Computed values

Within r²SCAN, hexagonal hafnium molybdenum silicide (HfMoSi) (space group P-62m) is found to have a cell parameter a of 7.026 Å, a lattice parameter c of 3.456 Å, a calculated density of 10.20 g/cc, an average nearest-neighbor distance ⟨d<sub>NN</sub>⟩ of 2.622 Å and a shortest interatomic contact of 2.506 Å. Pb on the Al site (PbAl) (11-fold site) in tetragonal intermetallic MgPtAl<sub>5</sub> (space group P4/mmm) (1 out of 20) was studied in r²SCAN, where its substitution energy equals 1.42 eV. Within PBEsol, a thin (110)-oriented layer of manganese rhodium telluride (MnRhTe) (film thickness ~11 Å, plane indexed on the ordered lattice) is found to have a mean density of states in a window of roughly ±0.2 eV centred on E<sub>F</sub> of 0.448 states/eV per atom, a spin polarization near the Fermi level of 91.27 % and a largest on-site spin moment of 3.908 μ_B. tetragonal lanthanum yttrium antimonide (La<sub>2</sub>YSb<sub>2</sub>) (space group P4/mbm) was studied in PET-OMat-S (machine-learned potential), where its mean atomic volume equals 31.7 Å^3/atom. The (11-20) surface of Fe3Co5 (space group P3m1) (6.1 Å film) was studied in HSE06, where its computed band gap equals 0.00 eV. Within LDA, a neutral Ni antisite on the Pt site (NiPt) in rhombohedral intermetallic Ca<sub>3</sub>Pt<sub>2</sub>Ni<sub>7</sub> (space group R-3m) (pure-element reservoirs, 36-atom supercell) (remark: doubtful: it includes the strain energy of another functional's geometry) is found to have a formation energy of 0.80 eV. The (101) surface of epsilon-Ti2N (space group P42/mnm) (7.7 Å film) was studied in r²SCAN, where its electron work function equals 3.00 eV. The (110) surface of MgZrPdAg (space group F-43m) (18.6 Å film) was studied in HSE06 (remark: doubtful: it includes the strain energy of another functional's geometry), where its surface formation energy equals 1.22 J/m2. The (110) surface of SnSeTe (space group Pnma) (7.8 Å film) was studied in PBEsol+D3, where its mean density of states in a window of roughly ±0.2 eV centred on E<sub>F</sub> equals 0.392 states/eV per atom. Within HSE06, the (11-20) face of rhombohedral HgGa<sub>4</sub>As<sub>4</sub>S (space group R3m) (6.0 Å thin film) is found to have a surface formation energy of 0.60 J/m2. Within HSE06, the (10-11) face of rhombohedral intermetallic Ni<sub>3</sub>Sn<sub>2</sub> (space group R-3m) (4.4 Å thin film) is found to have an electron work function of 4.47 eV. Within r2SCAN+D4, N on the O site (NO) in cubic calcium lanthanum oxide (CaLa<sub>2</sub>O<sub>4</sub>) (space group Fd-3m) (1 out of 32) is found to have a substitution energy of 5.78 eV. Pb on the Ge site (PbGe) in tetragonal La<sub>4</sub>GeAs<sub>2</sub> (space group I-42d) (1 out of 4) was studied in r²SCAN, where its substitution energy equals 0.51 eV. Within PBEsol, the (010) face of orthorhombic manganese ruthenium cobalt arsenide (Mn<sub>3</sub>Ru<sub>2</sub>CoAs<sub>3</sub>) (space group Amm2) (11.0 Å thin film) is found to have an electron work function of 4.35 eV. Within SCAN, In on the Ti site (InTi) in trigonal titanium platinum sulfide (TiPtS<sub>4</sub>) (space group P-3m1) (1 out of 4) (remark: doubtful: it includes the strain energy of another functional's geometry) is found to have a substitution energy of 3.86 eV. cubic magnesium platinum palladium germanide (MgPtPdGe) (space group F-43m) was studied in v2-sregTM, where its mean density of states in a window of roughly ±0.4 eV centred on E<sub>F</sub> equals 0.448 states/eV per atom.